crystal  system  functional  remark  Fermi-level position of the +1/0 charge-state crossover above the β-Ga2O3 VBM [eV]  Fermi-level position of the 0/-1 charge-state crossover above the β-Ga2O3 VBM [eV]
H_i near the interface between amorphous SiO2 and β-Ga2O3(010)  0.0 Å into the β-Ga2O3 from interface 2, bonded to 1 O at charge +1, bonded to 1 Ga at charge -1  HISS  one site in one model; a metastable level in HSE06; the H stays a proton, with its electrons on the stack's own atoms; the same calculation in HSE06 missed its lab check  5.19  4.90